In-doped SiGe (F-43m, 6.25% of Ge sites substituted, 1.5×10²¹ cm⁻³), ordered alloy, periodic array of neutral dopants, at the undoped r2SCAN lattice, no spin-orbit coupling by r²SCAN (remark: the same calculation in HSE06 missed its lab check) → free-hole optical mass m_opt 0.352 m_e, unscreened free-carrier plasma energy 2.39 eV
2H-MoS2 (space group P63/mmc) with As replacing 2.08% of the S atoms (7.7×10²⁰ cm⁻³), bulk layered crystal, periodic array of neutral dopants, at the undoped r2SCAN+rVV10 lattice, no spin-orbit coupling by LAK on r2SCAN+rVV10 geometries (remark: the same calculation in HSE06 missed its lab check) → free-hole optical mass m_opt 0.884 m_e, unscreened free-carrier plasma energy 1.09 eV
Si (Fd-3m) with B on 1.85% of the Si sites (9.2×10²⁰ cm⁻³), periodic array of neutral dopants, at the undoped r2SCAN lattice, no spin-orbit coupling by TASK on r2SCAN geometries (remark: the same calculation in HSE06 missed its lab check) → free-hole optical mass m_opt 0.339 m_e, unscreened free-carrier plasma energy 1.93 eV
Ga-doped 3C-SiC (F-43m, 7.6×10²⁰ cm⁻³, 1.56% of Si sites substituted), periodic array of neutral dopants, at the undoped r2SCAN lattice, no spin-orbit coupling by r²SCAN (remark: the same calculation in HSE06 missed its lab check) → free-hole optical mass m_opt 0.781 m_e, unscreened free-carrier plasma energy 1.16 eV